First-principles data

Calculations on the beryllium-iron pair (Beᵢ–Fe_Ga) in wurtzite GaN (charge +1, spin 2, about Cs symmetry, nucleus: N with 1 Be at 1.65 Å, 3 Ga at 1.98 to 2.03 Å and 1 Fe at 2.19 Å, 2.19 Å from the atom with the most spin, mean of 2 alike) with DD-PBE0 on HSE06 geometries (remark: the sign means little, as η is near 1) yield a ¹⁴N NQCC of -0.86 MHz. With r2SCAN on HSE06 geometries, we obtain for the nitrogen-gallium pair (Nᵢ–Ga_Al) in wurtzite AlN (charge +2, spin 1/2, about C1 symmetry, nucleus: N with 4 Al at 1.83 to 1.90 Å, 3.7 Å from the atom with the most spin) a ¹⁴N NQCC of -0.36 MHz and a spin density integrated over the atom's Voronoi cell of 0.030 electrons.